Computed values

1. LaHf$_2$Ni (#123): PBEsol (ρλ)_ab 13.26 10⁻¹⁶ Ω m², (ρλ)_c 12.28 10⁻¹⁶ Ω m², ν$_H$ 0.303, aggregate compressional wave velocity V$_P$ 3.471 km s⁻¹, polycrystalline transverse sound velocity 1.846 km s⁻¹, Θ$_D$ (elastic) 224.1 K
2. SrCd$_2$Al$_3$ (#191): PBEsol (ρλ)_ab 11.21 10⁻¹⁶ Ω m², (ρλ)_c 10.91 10⁻¹⁶ Ω m², ν$_H$ 0.315, aggregate compressional wave velocity V$_P$ 4.189 km s⁻¹, polycrystalline transverse sound velocity 2.179 km s⁻¹, Θ$_D$ (elastic) 259.0 K
3. HfTiAg$_2$ (#99): r2SCAN (ρλ)_ab 11.95 10⁻¹⁶ Ω m², (ρλ)_c 20.07 10⁻¹⁶ Ω m²
4. NiAgCu$_2$ (#99): SG4 (ρλ)_ab 8.373 10⁻¹⁶ Ω m², (ρλ)_c 9.591 10⁻¹⁶ Ω m²